First-principles data

According to DFT-r2SCAN, Mn2GaC (space group R-3m) has a Mn 3d orbital occupancy per atom of 5.6, a DOS-weighted average of E − EF over occupied Mn 3d states of -2.83 eV, a Ga 4s orbital occupancy per atom of 1.2, a DOS-weighted average of E − EF over occupied Ga 4s states of -6.82 eV, a Ga 4p orbital occupancy per atom of 2.3 and a DOS-weighted average of E − EF over occupied Ga 4p states of -3.90 eV.
According to r²SCAN+rVV10, C7H10O6 (space group P21) has a C 2p orbital occupancy per atom of 2.5, an occupied C 2p band center relative to the valence band maximum of -4.96 eV, a H 1s orbital occupancy per atom of 0.6, an occupied H 1s band center relative to the valence band maximum of -4.90 eV, an O 2p orbital occupancy per atom of 4.6 and an occupied O 2p band center relative to the valence band maximum of -3.46 eV.
At the r²SCAN+rVV10 level, CsAg2AtCl2 (space group P21/m) shows a Cl 3p orbital occupancy per atom of 5.7 and an occupied Cl 3p band center relative to the valence band maximum of -2.03 eV.
At the r²SCAN+rVV10 level, TlCdAsTe3 (space group P21/m) shows a Tl 6s orbital occupancy per atom of 1.9, an occupied Tl 6s band center relative to the valence band maximum of -4.90 eV, a Tl 6p orbital occupancy per atom of 1.2, an occupied Tl 6p band center relative to the valence band maximum of -3.83 eV, a Cd 4d orbital occupancy per atom of 10 and an occupied Cd 4d band center relative to the valence band maximum of -8.53 eV.
According to DFT-r2SCAN, La2Ni3InGe4 (space group P-4m2) has an In 5s orbital occupancy per atom of 0.9, a DOS-weighted average of E − EF over occupied In 5s states of -6.94 eV, an In 5p orbital occupancy per atom of 2.0, a DOS-weighted average of E − EF over occupied In 5p states of -4.27 eV, a Ge 4s orbital occupancy per atom of 1.4 and a DOS-weighted average of E − EF over occupied Ge 4s states of -8.85 eV.
At the r²SCAN+rVV10 level, Ba11Ta6S26 (space group P1) shows a Ba 5p orbital occupancy per atom of 6.0, an occupied Ba 5p band center relative to the valence band maximum of -12.41 eV, a Ta 5d orbital occupancy per atom of 3.6, a S 3p orbital occupancy per atom of 4.9 and an occupied S 3p band center relative to the valence band maximum of -2.19 eV.
At the DFT-r2SCAN level, Y4SbS2 (space group Cmcm) shows a S 3p orbital occupancy per atom of 4.6 and a DOS-weighted average of E − EF over occupied S 3p states of -5.39 eV.
According to DFT-r2SCAN, TiNbNi (space group Fmmm) has a Ti 3d orbital occupancy per atom of 2.8, a DOS-weighted average of E − EF over occupied Ti 3d states of -1.60 eV, a Nb 4d orbital occupancy per atom of 4.4, a DOS-weighted average of E − EF over occupied Nb 4d states of -2.03 eV, a Ni 3d orbital occupancy per atom of 8.7 and a DOS-weighted average of E − EF over occupied Ni 3d states of -2.67 eV.
At the DFT-r2SCAN level, Mg6In2N (space group Fm-3m) shows an In 5s orbital occupancy per atom of 1.7, a DOS-weighted average of E − EF over occupied In 5s states of -5.77 eV, an In 5p orbital occupancy per atom of 3.5, a DOS-weighted average of E − EF over occupied In 5p states of -2.42 eV, a N 2p orbital occupancy per atom of 5.0 and a DOS-weighted average of E − EF over occupied N 2p states of -3.97 eV.
At the r²SCAN+rVV10 level, Na3AcNp2Te6 (space group C2/m) shows a Te 5s orbital occupancy per atom of 1.7, an occupied Te 5s band center relative to the valence band maximum of -10.64 eV, a Te 5p orbital occupancy per atom of 4.7 and an occupied Te 5p band center relative to the valence band maximum of -2.26 eV.
According to r²SCAN+U, NaTlNiF6 (space group P-31c) has a Tl 6s orbital occupancy per atom of 0.7, an occupied Tl 6s band center relative to the valence band maximum of -5.49 eV, a Tl 6p orbital occupancy per atom of 0.5, an occupied Tl 6p band center relative to the valence band maximum of -3.44 eV, a Ni 3d orbital occupancy per atom of 8.1 and an occupied Ni 3d band center relative to the valence band maximum of -1.36 eV.
At the DFT-r2SCAN level, FeNi2Rh (space group I4/mmm) shows a Fe 3d orbital occupancy per atom of 6.5, a DOS-weighted average of E − EF over occupied Fe 3d states of -3.45 eV, a Ni 3d orbital occupancy per atom of 8.8, a DOS-weighted average of E − EF over occupied Ni 3d states of -2.23 eV, a Rh 4d orbital occupancy per atom of 8.4 and a DOS-weighted average of E − EF over occupied Rh 4d states of -3.09 eV.
According to DFT-r2SCAN, LaNi3Pt2 (space group Cmmm) has a La 5d orbital occupancy per atom of 2.2, a DOS-weighted average of E − EF over occupied La 5d states of -3.19 eV, a La 4f orbital occupancy per atom of 0.2, a DOS-weighted average of E − EF over occupied La 4f states of -2.08 eV, a Ni 3d orbital occupancy per atom of 8.8 and a DOS-weighted average of E − EF over occupied Ni 3d states of -1.78 eV.
At the DFT-r2SCAN level, YZrFe4Si4 (space group P4/mmm) shows a Si 3p orbital occupancy per atom of 3.2 and a DOS-weighted average of E − EF over occupied Si 3p states of -3.85 eV.
According to r²SCAN+U, SrCuTeO5 (space group C2/c) has an O 2p orbital occupancy per atom of 5.1 and an occupied O 2p band center relative to the valence band maximum of -2.42 eV.
At the r²SCAN+U level, Sr2Ca6Mn8O21 (space group P1) shows a Mn 3d orbital occupancy per atom of 4.9, a DOS-weighted average of E − EF over occupied Mn 3d states of -4.37 eV, an O 2p orbital occupancy per atom of 5.2 and a DOS-weighted average of E − EF over occupied O 2p states of -3.51 eV.
At the DFT-r2SCAN level, Ba(PF6)F (space group P-1) shows a Ba 5p orbital occupancy per atom of 5.9, an occupied Ba 5p band center relative to the valence band maximum of -8.97 eV, a P 3p orbital occupancy per atom of 0.8, an occupied P 3p band center relative to the valence band maximum of -6.74 eV, a F 2p orbital occupancy per atom of 5.6 and an occupied F 2p band center relative to the valence band maximum of -3.23 eV.
At the DFT-r2SCAN level, Tl3HSe2O8 (space group C2/m) shows a Tl 6s orbital occupancy per atom of 1.9, an occupied Tl 6s band center relative to the valence band maximum of -2.19 eV, a Tl 6p orbital occupancy per atom of 0.5, an occupied Tl 6p band center relative to the valence band maximum of -3.02 eV, a H 1s orbital occupancy per atom of 0.4 and an occupied H 1s band center relative to the valence band maximum of -7.41 eV.
At the r²SCAN+rVV10 level, C14H12Cl2Cu2N6 (space group C2/c) shows a H 1s orbital occupancy per atom of 0.6, an occupied H 1s band center relative to the valence band maximum of -6.98 eV, a Cl 3p orbital occupancy per atom of 5.7 and an occupied Cl 3p band center relative to the valence band maximum of -3.20 eV.
According to DFT-r2SCAN, SrPdPt2Ga4 (space group R-3m) has a Ga 4p orbital occupancy per atom of 2.2 and a DOS-weighted average of E − EF over occupied Ga 4p states of -3.73 eV.
At the DFT-r2SCAN level, Sr2NiScPO3 (space group P4/nmm) shows an O 2p orbital occupancy per atom of 5.2 and a DOS-weighted average of E − EF over occupied O 2p states of -3.98 eV.
According to r²SCAN+rVV10, Tl2SeI2Br4 (space group I4/m) has a Tl 6s orbital occupancy per atom of 2.0, an occupied Tl 6s band center relative to the valence band maximum of -3.57 eV, a Tl 6p orbital occupancy per atom of 0.8, a Se 4p orbital occupancy per atom of 3.3, an I 5p orbital occupancy per atom of 5.1 and an occupied I 5p band center relative to the valence band maximum of -1.31 eV.
According to r²SCAN+rVV10, Tl3CmS3 (space group P21/m) has a Tl 6s orbital occupancy per atom of 1.8, an occupied Tl 6s band center relative to the valence band maximum of -4.41 eV, a Tl 6p orbital occupancy per atom of 1.0, a Cm 6d orbital occupancy per atom of 1.9, a Cm 5f orbital occupancy per atom of 7.1 and a centroid of the occupied Cm 5f PDOS (VBM set to zero) of -2.34 eV.
At the r²SCAN+rVV10 level, Ba4AuAsO (space group Cmcm) shows a Ba 5p orbital occupancy per atom of 5.9, a DOS-weighted average of E − EF over occupied Ba 5p states of -14.18 eV, an Au 5d orbital occupancy per atom of 9.8, a DOS-weighted average of E − EF over occupied Au 5d states of -4.56 eV, an As 4s orbital occupancy per atom of 1.8 and a DOS-weighted average of E − EF over occupied As 4s states of -9.86 eV.
At the DFT-r2SCAN level, Fe3Rh4Ga (space group P4/mmm) shows a Fe 3d orbital occupancy per atom of 6.4, a DOS-weighted average of E − EF over occupied Fe 3d states of -4.05 eV, a Rh 4d orbital occupancy per atom of 8.4, a DOS-weighted average of E − EF over occupied Rh 4d states of -3.35 eV, a Ga 4s orbital occupancy per atom of 1.2 and a DOS-weighted average of E − EF over occupied Ga 4s states of -7.84 eV.
At the r²SCAN+rVV10 level, SrCaLa2S4 (space group P2/m) shows a La 5d orbital occupancy per atom of 2.1, a La 4f orbital occupancy per atom of 0.2, a DOS-weighted average of E − EF over occupied La 4f states of -3.10 eV, a S 3p orbital occupancy per atom of 4.9 and a DOS-weighted average of E − EF over occupied S 3p states of -4.44 eV.
According to DFT-r2SCAN, Sr4Rh (space group Fdd2) has a Rh 4d orbital occupancy per atom of 9.2 and a DOS-weighted average of E − EF over occupied Rh 4d states of -1.70 eV.
According to DFT-r2SCAN, Mg8PdAu2 (space group Immm) has a Pd 4d orbital occupancy per atom of 9.7, a DOS-weighted average of E − EF over occupied Pd 4d states of -3.16 eV, an Au 5d orbital occupancy per atom of 9.8 and a DOS-weighted average of E − EF over occupied Au 5d states of -5.29 eV.
At the DFT-r2SCAN level, Y2Rh12As7 (space group P-3) shows an Y 4d orbital occupancy per atom of 2.0, a DOS-weighted average of E − EF over occupied Y 4d states of -3.25 eV, a Rh 4d orbital occupancy per atom of 8.3, a DOS-weighted average of E − EF over occupied Rh 4d states of -2.92 eV, an As 4s orbital occupancy per atom of 1.5 and a DOS-weighted average of E − EF over occupied As 4s states of -12.69 eV.
According to r²SCAN+rVV10, C9H18N4O6 (space group P1) has a N 2p orbital occupancy per atom of 4.0 and an occupied N 2p band center relative to the valence band maximum of -5.46 eV.
At the DFT-r2SCAN level, AcAu3Sc4O12 (space group Im-3) shows an Au 5d orbital occupancy per atom of 8.8, an occupied Au 5d band center relative to the valence band maximum of -3.46 eV, a Sc 3d orbital occupancy per atom of 1.1, an occupied Sc 3d band center relative to the valence band maximum of -2.87 eV, an Ac 6d orbital occupancy per atom of 1.1 and an occupied Ac 6d band center relative to the valence band maximum of -2.82 eV.
According to DFT-r2SCAN, Cs4Ga5Al (space group C2) has an Al 3p orbital occupancy per atom of 2.2 and an occupied Al 3p band center relative to the valence band maximum of -2.85 eV.